Computed values

compound  space group  system  theory  remark  engineering shear strain at the peak stress [%]
germanium  Fd-3m  shear plane (111), shear direction [-1-12], remaining stresses zero  PBEsol  not checked against measurements; in r2SCAN an instability sets in before the peak  22.3
titanium disilicide  Fddd  C54-type structure, setting with b < a < c, sheared along [010] on the (001) plane, remaining stresses relaxed to zero  PBEsol  not checked against measurements; in r2SCAN an instability sets in before the peak  24.5
iridium  Fm-3m  shear plane (111), shear direction [11-2], remaining stresses zero  r2SCAN  not checked against measurements; in r2SCAN an instability sets in before the peak  15
W  Im-3m  in shear on (123) along [-1-11], other stresses relaxed  PBEsol  not checked against measurements  17.5
TaN  P-6m2  WC-type structure, in shear on (10-11) along [-12-10], other stresses relaxed  RPBE  not checked against measurements  17.5
ZrB2  P6/mmm  AlB2-type structure, in shear on (11-20) along [0001], other stresses relaxed  r2SCAN  not checked against measurements; in r2SCAN an instability sets in before the peak  28
molybdenum  Im-3m  shear plane (110), shear direction [1-11], remaining stresses zero  RPBE  not checked against measurements  19
copper  Fm-3m  shear plane (111), shear direction [11-2], remaining stresses zero  RPBE  not checked against measurements  14
hafnium nitride  Fm-3m  shear plane (001), shear direction [110], remaining stresses zero  PBEsol  not checked against measurements  29.8
silicon carbide  F-43m  shear plane (111), shear direction [1-10], remaining stresses zero  PBEsol  not checked against measurements  35
gallium nitride  P63mc  wurtzite phase, under pure shear stress on the (10-10) plane in the [-12-10] direction  RPBE  not checked against measurements  28
silicon  Fd-3m  shear plane (111), shear direction [11-2], remaining stresses zero  r2SCAN  not checked against measurements  35
silver  Fm-3m  shear plane (111), shear direction [11-2], remaining stresses zero  RPBE  not checked against measurements; so low a stress is rough, and there may be a later peak  14
C  P63/mmc  graphitic structure, in shear on (0001) along [2-1-10], other stresses relaxed  optB88-vdW  not checked against measurements; so low a stress is rough, and there may be a later peak  8.8
silica  P3121  α-quartz structure, (0001)[-12-10] shear, all other stress components relaxed  PBEsol  not checked against measurements; the structure may change to another form before the highest stress; the functionals may not fail in the same way; the indices depend on the axes' setting, which may be turned 180° about c from the usual one; in r2SCAN an instability sets in before the peak  24.5
lithium niobate  R3c  LiNbO3 structure, sheared on the (0001) plane in the [-1100] direction, all other stresses zero  r2SCAN  not checked against measurements  18.9
gallium(III) oxide  C2/m  β-Ga2O3 structure, b < c < a, β = 104°, (100)[00-1] shear, other stress components relaxed  r2SCAN  not checked against measurements  21
aluminum  Fm-3m  shear plane (111), shear direction [-1-12], remaining stresses zero  r2SCAN  not checked against measurements; in r2SCAN an instability sets in before the peak  22.6
Pt  Fm-3m  in shear on (001) along [100], other stresses relaxed  RPBE  not checked against measurements; sensitive to the electronic smearing  5.2
gallium arsenide  F-43m  shear plane (111), shear direction [-1-12], remaining stresses zero  r2SCAN  not checked against measurements  28